Computed values

r²SCAN+rVV10 gives Y-substituted polar orthorhombic Hf0.5Zr0.5O2 with Y on 12.5% of cation sites and 3.12% of the O sites vacant to compensate it ((111) film, in-plane biaxial strain -2%, a single quasi-random Hf14Zr14Y4O62 configuration) a mean Y charge state from Bader partitioning, positive for electron loss of 2.24 e, a mean Hf charge state from Bader partitioning, positive for electron loss of 2.72 e, a mean Zr charge state from Bader partitioning, positive for electron loss of 2.68 e and a mean O charge state from Bader partitioning, positive for electron loss of -1.36 e.

r2SCAN predicts that h-BN-like bulk GaN (layers kept flat) with 6.25% of the cations replaced by Zn and 2.08% of the N atoms removed for charge compensation (fully relaxed Ga45Zn3N47 supercell, one special quasi-random structure) (remark: not checked against measurements) has a relative energy with respect to the wurtzite phase of 449.8 meV per formula unit.

r²SCAN ΔSCF on r²SCAN+rVV10 geometries gives a surface Al atom (bonded to 6 Ni and 3 Al, and to O of the adsorbate; 0.1 Å above the adsorbate-free surface's top heavy atom; one of 3 alike) beside reacted O3 (split into 3 × O (on Al and Ni)) on clean (110) surface of NiAl (adsorbate coverage of 1.08 per nm²) (remark: its lab check passed, but had no case like this; its calibration, in a metal, may not carry over; other products may be lower) a BE(Al 2p3/2) relative to the Fermi edge with single-line experimental calibration of 72.72 eV.

rev-vdW-DF2 predicts that MoOF2* on Mo(110) (remark: this method missed its lab check on binding energies; some starts fell apart, so it may be short-lived) has a harmonic free energy of adsorption at 10 Pa and 200 °C of -3.01 eV, a harmonic free energy of adsorption at 10 Pa and 300 °C of -2.73 eV and a harmonic free energy of adsorption at 10 Pa and 400 °C of -2.44 eV.